DFT results

* As2Pd2Sr in I4/mmm, tetragonal: PET-OMAD-S (machine-learned potential) incompressibility 85 GPa
* BeSTe3Zn3 in R3m, rhombohedral: MACE-MPA-0 (machine-learned potential) incompressibility 50 GPa
* MgCd2CoO4 in R3m: PET-OMat-S (machine-learned potential) (remark: not the ground state) incompressibility 102 GPa
* Y4AlGaSi4 in C2/m: HSE06 incompressibility 89 GPa
* ordered Ta2Al0.5Ga0.5 in I422, tetragonal: PET-MAD-S 1.6 (machine-learned potential) incompressibility 169 GPa
* CCuMo2 in P6_3/mmc, hexagonal: PBEsol incompressibility 221 GPa
* AlBLi2Se4 in I-4, tetragonal: PBEsol incompressibility 47 GPa
* Mg2PdSc2 in I4/mmm, tetragonal: PET-OMAD-S (machine-learned potential) incompressibility 57 GPa
* ordered CsNi2Se1.5S0.5 in Amm2, orthorhombic: r2SCAN incompressibility 41 GPa
* GeTaY in P4/nmm, tetragonal: HSE06 incompressibility 114 GPa
* C2SiZnZr4 in P-6m2, hexagonal: SevenNet-0 (machine-learned potential) incompressibility 129 GPa
* MgRh2Ta in P4/mmm, tetragonal: PBEsol incompressibility 135 GPa
* Sr3CaN2Br2 in Pm: PET-OMAD-S (machine-learned potential) incompressibility 49 GPa
* AlIn2Sc in P4/mmm, tetragonal: HSE06 incompressibility 72 GPa
* Cu4PdY in R3m, rhombohedral: PBEsol incompressibility 129 GPa
* BrCl3CsI2RbSn in C2, monoclinic: PBEsol incompressibility 10 GPa